Simulation summary

Cd3Hg2Se2Te3 [Cm], neutral Se monovacancy (V_Se) (next to 1 Cd and 3 Hg), 30-atom cell, from the pure elements
functional: GGA-PBEsol
defect formation energy: 1.61 eV

HfW2 [P63/mmc]
functional: GGA-PBEsol
density of states within about 0.4 eV of the Fermi level: 0.524 states/eV per atom

Al7As4P3 [Cm], Sb-on-P substitution (Sb_P) (site 3 of 3), 16.7% Sb
functional: HSE
lattice constant a: 13.21 Å
lattice constant b: 3.985 Å
lattice constant c: 11.95 Å
mean distance from the doped site to its 4 nearest neighbours: 2.599 Å
change in volume per atom: 2.630 %

Al2BGa2N5 [Imm2]
functional: GGA-PBEsol
energy of formation: -0.88 eV per atom

AlGa3Ge2O10 [Cm]
functional: DFT-LDA
remark: doubtful: it includes the strain energy of another functional's geometry
energy of mixing from Ga2GeO5 and Al2GeO5 in the Cmcm structure: 4.36 meV/atom

GaIrY (001) [Pnma], 7.7 Å film
functional: HSE
density of states within about 0.2 eV of the Fermi level: 0.678 states/eV per atom

AgI4KLi2 [Aem2]
functional: HSE
mean electron mass: 0.37 electron masses

C2CrN2Ti3 [P4mm], B-on-C substitution (B_C) (next to 1 Cr and 5 Ti), 1 in 8
functional: GGA-PBEsol
substitution energy: 0.92 eV